Calculated properties

- CoNi3Si4 (Pm), +1.5% biaxial strain in the (010) plane: GFN1-xTB (tight binding) mean atomic volume 13 Å³ per atom
- C6 Mo3 Ta2 Zr1 (P2/m, #10), (001) in-plane biaxial strain of +0.8%: GGA-PBEsol DOS near EF (about ±0.4 eV) 0.421 states/eV per atom, E_strain 2.486 meV per atom, mean in-plane stress σ∥ (positive = tensile) 4.585 GPa
- HfV2W3 (Cmmm): GGA-PBE (remark: doubtful: it includes the strain energy of another functional's geometry) E_f 0.1 eV atom⁻¹
- rubidium bromide (RbBr) (Fm-3m, #225), at the lattice parameters of RbCl: HSE theoretical Eg^dir 5.811 eV [measured: unstrained RbBr (rocksalt, Fm-3m): band gap = 7.4 eV]